{"formula": "SnHfO₃", "case": "two-dimensional (2D) nanosheet", "xc": "PBEsol+SOC", "ionisation energy [eV]": 5.51}
{"formula": "wurtzite AlP", "xc": "GFN1-xTB (tight binding)", "arithmetic mean of the Voigt and Reuss shear moduli [GPa]": 36.70, "modulus of elasticity (Hill average) [GPa]": 93.19, "elastic modulus C11 [GPa]": 121.7, "elastic modulus C12 [GPa]": 47.28, "elastic modulus C13 [GPa]": 32.50, "elastic modulus C33 [GPa]": 138.9}